Computed values

melt-quenched amorphous lanthanum hafnium oxynitride (La0.65Hf0.35O1.177N0.332) was studied in r²SCAN with HSE06's shift (remark: a learned potential made the glass), where its calculated optical gap E_opt from Tauc extrapolation equals 3.45 eV and its index of refraction at 633 nm equals 2.242.
melt-quenched amorphous In0.7Mg0.2Sn0.1O1.45 was studied in r²SCAN+rVV10 (remark: a learned potential made the glass), where its gravimetric density equals 6.220 g/cm3, its tensile modulus equals 110 GPa, its avg. CN of cations equals 5.43, its mean bond length ⟨d⟩ equals 2.123 Å and its per-atom formation energy equals -1.95 eV per atom.
melt-quenched amorphous Al0.43Te0.57O1.78 was studied in r²SCAN+rVV10 (remark: a learned potential made the glass), where its gravimetric density equals 4.699 g/cm3, its tensile modulus equals 61.5 GPa, its avg. CN of cations equals 4.16, its mean bond length ⟨d⟩ equals 1.872 Å and its per-atom formation energy equals -1.91 eV per atom.
Within DFT (r2SCAN), melt-quenched amorphous hafnium yttrium lanthanum silicon oxynitride (Hf0.31Y0.29La0.26Si0.14O1.276N0.299) (remark: a learned potential made the glass) is found to have a static dielectric constant of 19.8.